{"compound": "Lu2Pd2Sn", "space_group": "P4/mbm", "method": "DFT (r2SCAN)", "electronic DOS in a window of about ±0.2 eV centered on the Fermi energy [states/eV per atom]": 0.459}
{"compound": "LiAg3", "space_group": "I4/mmm", "method": "AM05", "electronic DOS in a window of about ±0.2 eV centered on the Fermi energy [states/eV per atom]": 0.284, "average electron speed at the Fermi level [10⁵ m/s]": 11.05}
{"compound": "Ag", "space_group": "Im-3m", "method": "DFT (LDA)", "electronic DOS in a window of about ±0.2 eV centered on the Fermi energy [states/eV per atom]": 0.269, "average electron speed at the Fermi level [10⁵ m/s]": 13.96, "elastic constant C11 [GPa]": 126.8, "elastic constant C12 [GPa]": 139.3, "elastic constant C44 [GPa]": 78.56}
{"compound": "rhombohedral TiMo", "space_group": "R-3m, rhombohedral", "system": "3 GPa", "method": "DFT (PBE)", "electronic DOS in a window of about ±0.2 eV centered on the Fermi energy [states/eV per atom]": 1.241, "average electron speed at the Fermi level [10⁵ m/s]": 4.168}